{"formula": "BaCaAuSb", "sg": "F-43m", "xc": "HSE12s", "theoretical direct band gap [eV]": 1.157}
{"formula": "H1 K1 O2 Si1", "sg": "No. 63", "case": "in the KCO2H lattice", "xc": "GW (G0W0 from r2SCAN)", "theoretical direct band gap [eV]": 4.249}